DFT results

r²SCAN+rVV10 gives ThReAl (Imma, No. 74) a theoretical density of 12.47 g cm⁻³, a formation energy with respect to competing phases of 30 meV per atom, a cohesion energy of 6.32 eV/atom and a density of states at the Fermi level of 0.74 per eV per atom.
r²SCAN+rVV10 gives Rb2TlF3 (I4/mmm) a theoretical density of 5.57 g cm⁻³ and a cohesion energy of 3.67 eV/atom.
r²SCAN+rVV10 gives In3PO4 (P63, No. 173) a theoretical density of 5.29 g cm⁻³, a formation energy with respect to competing phases of 66 meV per atom and a cohesion energy of 4.53 eV/atom.
r²SCAN+rVV10 predicts that HgPb5Bi2 (I4/mmm, No. 139) has a theoretical density of 11.41 g cm⁻³.
r²SCAN+rVV10 predicts that In2TeSe2 (I41md, No. 109) has a theoretical density of 5.05 g cm⁻³, a formation energy with respect to competing phases of 7 meV per atom and a cohesion energy of 3.22 eV/atom.
r²SCAN gives LaN3 (C2/m, No. 12) a theoretical density of 4.31 g cm⁻³, a formation energy with respect to competing phases of 99 meV per atom, a cohesion energy of 5.26 eV/atom and a density of states at the Fermi level of 0.49 per eV per atom.
r²SCAN gives Zr6ReSb2 (P-62m, No. 189) a theoretical density of 8.20 g cm⁻³, a formation energy with respect to competing phases of 17 meV per atom, a cohesion energy of 5.76 eV/atom and a density of states at the Fermi level of 0.81 per eV per atom.
r²SCAN+rVV10 gives Ti2O3F2·4H2O (C2/m, No. 12) a theoretical density of 2.41 g cm⁻³ and a cohesion energy of 4.57 eV/atom.
r²SCAN+rVV10 predicts that BaAl2Te4 (P4/nbm, No. 125) has a theoretical density of 4.73 g cm⁻³, a formation energy with respect to competing phases of -70 meV per atom and a cohesion energy of 3.86 eV/atom.
r²SCAN+rVV10 predicts that Ga2GeS4 (P2, No. 3) has a theoretical density of 3.71 g cm⁻³, a formation energy with respect to competing phases of 81 meV per atom and a cohesion energy of 3.79 eV/atom.
r²SCAN+U gives MnBr2 (I-42d, No. 122) a theoretical density of 3.59 g cm⁻³ and a formation energy with respect to competing phases of 67 meV per atom. Experiment gives MnBr2 (P-3m1) a density of 4.38 g/cm³ (given as specific gravity).
r²SCAN+rVV10 predicts that NaCuZrS3 (Cmcm) has a theoretical density of 3.96 g cm⁻³, a formation energy with respect to competing phases of -18 meV per atom and a cohesion energy of 4.83 eV/atom.
r²SCAN gives Heusler Pd2TiAl (Fm-3m, No. 225) a theoretical density of 7.98 g cm⁻³, a formation energy with respect to competing phases of -28 meV per atom, a cohesion energy of 4.89 eV/atom and a density of states at the Fermi level of 0.82 per eV per atom.
r²SCAN gives LiCaPb (P-6m2, No. 187) a theoretical density of 5.42 g cm⁻³, a cohesion energy of 2.74 eV/atom and a density of states at the Fermi level of 0.186 per eV per atom.
GGA-PBEsol predicts that TcPtB (P-3m1, No. 164) has a theoretical density of 14.24 g cm⁻³ and a density of states at the Fermi level of 0.88 per eV per atom.
r²SCAN+U gives Y2NiCoO6 (R-3, No. 148) a theoretical density of 6.13 g cm⁻³ and a formation energy with respect to competing phases of 49 meV per atom.